| Crystal | Symmetry | Case | Method | Debye temperature from elastic wave velocities [K] | lab value |
|---|---|---|---|---|---|
| Mn-Rh-Ni-Al compound MnRhNiAl | Pmmm, orthorhombic | - | DFT (PBEsol) | 436.3 | - |
| Mn-Fe-Co compound Mn3FeCo4 | I4/mmm, tetragonal | - | MACE-MPA-0 (machine-learned potential) | 436.6 | - |
| BeHg2SSe2 | Cmc21 | - | DFT (r2SCAN) | 211.1 | - |
| K6H2ClF3 | Cm, monoclinic | - | DFT (r2SCAN) | 296.9 | - |
| zirconium cobalt palladium silicide (Zr2CoPdSi2) | C2/m, monoclinic | - | hybrid DFT (HSE06) | 520.8 | - |
| GaAl4As5 | I-4m2 | - | GFN1-xTB (tight binding) | 309.4 | - |
| SrBa2YTe4 | P2/m | - | hybrid DFT (HSE06) | 203.3 | - |
| CuInTe2 | Pmn21 | - | DFT (r2SCAN) | 194.3 | CuInTe2 (I-42d): Debye temperature 195.1 K (T to 0 K limit) |
| magnesium zinc selenide (MgZn3Se4) | P-4m2, tetragonal | - | BLYP | 266.3 | - |
| lanthanum aluminum germanide (La3Al4Ge2) | C2/m, monoclinic | - | DFT (PBEsol) | 372.6 | - |
| InAl4PAs4 | Imm2 | - | MACE-MPA-0 (machine-learned potential) | 340.5 | - |
| Ag2Zn2AlGaTe6 | P1 | - | DFT (r2SCAN) | 200.9 | - |
| Cr-Mo compound Cr2Mo5 | C2/m, monoclinic | - | hybrid DFT (HSE06) | 510.5 | - |
| cobalt gallium germanide (Co2GaGe) | Fm-3m, cubic | - | DFT (PBEsol) | 374.6 | - |
| Sn5GeSi4 | Cm, monoclinic | - | MACE-MPA-0 (machine-learned potential) | 241.3 | - |
| Ti-Pb compound Ti5Pb | Cmmm, orthorhombic | - | DFT (r2SCAN) | 351.8 | - |
| iron palladium selenide (FePdSe4) | P21/c, monoclinic | - | DFT (r2SCAN) | 323.6 | - |
| hafnium cobalt germanide (Hf3Co4Ge4) | Immm, orthorhombic | - | DFT (r2SCAN) | 411.1 | - |
| molybdenum monocarbide | P63/mmc, hexagonal | - | DFT (PBEsol) | 782.3 | MoC (phase not stated): Debye temperature 620 K |
| calcium cadmium oxide (Ca2CdO3) | Immm, orthorhombic | at the lattice parameters of Ca2MgO3 | DFT (r2SCAN) | 569.5 | - |
| copper zirconium nitride (CuZrN2) | P3m1, trigonal | - | DFT (r2SCAN) | 480.8 | - |
| Ga2AlN2P | Imm2, orthorhombic | - | DFT (PBEsol) | 574.3 | - |
| yttrium copper telluride (YCuTe2) | C2/m, monoclinic | - | DFT (PBEsol) | 218.8 | - |
| Cu2K4PSb | Amm2, orthorhombic | - | DFT (PBEsol) | 188.4 | - |
| LiGe2 | R-3m | - | DFT (PBEsol) | 299.6 | - |
| Lu-Co-Al compound LuCoAl2 | Cmcm, orthorhombic | - | DFT (PBEsol) | 356.0 | - |
| nickel sulfide (Ni5S) | C2/m, monoclinic | - | DFT (PBEsol) | 433.1 | - |
| Zr-Nb-Rh compound Zr2NbRh2 | Immm, orthorhombic | - | DFT (r2SCAN) | 270.4 | - |
| Pd-Pt-Cu compound Pd2Pt2Cu | Cmcm, orthorhombic | - | DFT (PBEsol) | 280.5 | - |
| tungsten hafnium tantalum carbide (W3Hf2Ta3C8) | P2/m, monoclinic | - | DFT (r2SCAN) | 581.7 | - |
| rubidium sodium zinc fluoride (Rb2NaZnF6) | I4/mmm, tetragonal | at the lattice parameters of K2NaZnF6 | DFT (PBEsol) | 329.3 | - |
| K2NaP | P63/mmc | - | DFT (r2SCAN) | 280.0 | - |